Formula	Space group	Case	observed	Functional	Remark	Result
Ti4C3As	R-3m	-	-	PET-OMAD-S (machine-learned potential)	-	bulk modulus 188 GPa
Fe4Ni5	I4/mmm	-	-	MS0	-	density of states within about 0.2 eV of the Fermi level 0.653 states/eV per atom; spin polarisation near the Fermi level -56.30 %; largest spin moment on one atom 2.898 μB
Cr2N (dichromium nitride)	P42/mnm	-	Cr2N (P-31m): band gap 0 eV (metallic, no gap)	PBEsol+DMFT	-	theoretical band gap 0.00 eV
ScV2O6	C2/m	-	-	HSE06 hybrid DFT	-	magnetic moment 0.11 μB/atom
Na5NpO6	C2/m	(100) in-plane biaxial strain of +2.25%	-	DD-RSH-CAM	-	theoretical smallest direct gap 5.647 eV
PdCo2Ge2	P4/mbm	-	-	MACE-MPA-0 (machine-learned potential)	without LO-TO splitting	highest zone-center phonon 241 cm-1
Ag2In4BiSbSe4	C222	-	-	PET-MAD-S 1.6+D3(BJ) (machine-learned potential)	-	volume 30.2 Å³/atom
VWAs2	Pmc21	-	-	r2SCAN meta-GGA	-	elastic Debye temperature 396.7 K
Ti2NbMo5	P42/mmc	-	-	r2SCAN meta-GGA	-	theoretical band gap 0.00 eV
C18H12P4	P-1	-	-	PET-OMat-S+D3(BJ) (machine-learned potential)	-	volume 12.4 Å³/atom
MoCoGaC	P-3m1	-	-	HSE06 hybrid DFT	doubtful: it includes the strain energy of another functional's geometry	formation energy 0.06 eV/atom
CdIrSn2	Cmcm	-	-	DFT (PBEsol)	-	volume 20.5 Å³/atom
La2Cu2Au3	C2/m	at a pressure of 2 GPa	-	DFT (PBEsol)	-	volume 19.7 Å³/atom
Cs2FeF6	P-3m1	alternating spin-up and spin-down (10-11) planes	-	HSE12s	-	largest spin moment on one atom 3.765 μB
La2N	P63mc	-	-	DFT (PBEsol)	-	formation energy -0.97 eV/atom
Cs2LiInCl6	Fm-3m	-	-	r2SCAN meta-GGA	-	theoretical smallest direct gap 3.539 eV